PBE gives ScNi2Si2 (scandium nickel silicide) in #139 a density of 5.18 g/cm³, an energy above competing phases of -36 meV/atom, a cohesive energy of 5.34 eV/atom and a states at Fermi level of 0.71 per eV per atom. r2SCAN+U predicts that NiF2 in R-3m has a density of 4.58 g/cm³ and an energy above competing phases of 94 meV/atom. When NiF2 (P42/mnm) is measured, the density is 4.7 g/cm³ (298 K). r²SCAN gives V6GaSi (vanadium gallium silicide) in #200 a density of 6.39 g/cm³, a cohesive energy of 4.81 eV/atom and a states at Fermi level of 1.01 per eV per atom. r2SCAN+rVV10 gives InAgSiTe4 in #63 a density of 5.82 g/cm³, an energy above competing phases of 151 meV/atom, a cohesive energy of 3.04 eV/atom and a states at Fermi level of 0.25 per eV per atom. r2SCAN+rVV10 gives Re3B2 (rhenium boride) in #164 a density of 17.03 g/cm³, an energy above competing phases of 125 meV/atom, a cohesive energy of 7.51 eV/atom and a states at Fermi level of 0.44 per eV per atom. r²SCAN gives RaRh2Ge2 (radium rhodium germanide) in #139 a density of 8.52 g/cm³, an energy above competing phases of -118 meV/atom, a cohesive energy of 4.77 eV/atom and a states at Fermi level of 0.25 per eV per atom. PBEsol predicts that Nb2CN in #187 has a density of 8.03 g/cm³ and a states at Fermi level of 0.50 per eV per atom. PBEsol predicts that Ca8Si19O40F12 in #1 has a density of 2.61 g/cm³. r2SCAN+rVV10 predicts that Li2Si5O11 in C2 has a density of 2.26 g/cm³ and a cohesive energy of 6.19 eV/atom. r²SCAN gives Ag2BaGeSi in #107 a density of 6.73 g/cm³, an energy above competing phases of 38 meV/atom, a cohesive energy of 3.58 eV/atom and a states at Fermi level of 0.35 per eV per atom. r²SCAN gives ZrZnGaAl in I4/mmm a density of 6.19 g/cm³, a cohesive energy of 3.86 eV/atom and a states at Fermi level of 0.296 per eV per atom. r²SCAN predicts that RbP (rubidium phosphide) in #19 has a density of 3.09 g/cm³, an energy above competing phases of 5 meV/atom and a cohesive energy of 2.59 eV/atom. r²SCAN predicts that YZn2Ge2 (yttrium zinc germanide) in #139 has a density of 6.53 g/cm³, an energy above competing phases of 104 meV/atom, a cohesive energy of 3.35 eV/atom and a states at Fermi level of 0.33 per eV per atom. r²SCAN predicts that SrAuGe (strontium gold germanide) in #194 has a density of 7.77 g/cm³, a cohesive energy of 3.77 eV/atom and a states at Fermi level of 0.505 per eV per atom. r²SCAN predicts that Ag9Au7S8 in R-3m has a density of 8.75 g/cm³, an energy above competing phases of -13 meV/atom and a cohesive energy of 3.20 eV/atom. r²SCAN gives RbReO4 in I41/amd a density of 4.31 g/cm³ and a cohesive energy of 5.30 eV/atom. In experiments on RbReO4 (H0_4, I41/a), the density is 4.99 g/cm³.